formula, case, theory, remark, result
"isolated selenium atom on freestanding graphene with a one-ring, six-atom nanopore whose 6 rim carbons are replaced by oxygen", saddle-point configuration for penetration, r²SCAN+rVV10, within the noise, "harmonic wavenumber of the guest with the sheet held still (3rd highest mode, negative if imaginary) -39 cm-1"
system of one O atom and a single unsupported 1H-WSe₂ sheet without defects, at the point of landing, r²SCAN+rVV10, -, harmonic wavenumber of the guest with the sheet held still (highest mode) 789 cm-1; harmonic wavenumber of the guest with the sheet held still (2nd highest mode) 153 cm-1; harmonic wavenumber of the guest with the sheet held still (3rd highest mode) 146 cm-1
one Br atom on free-standing monolayer h-BN with a four-atom hole (one N and its three neighbours) whose 6 rim atoms each carry one H, at the transition state for passing through, r²SCAN+rVV10, within the noise, "harmonic wavenumber of the guest with the sheet held still (3rd highest mode, negative if imaginary) -52 cm-1"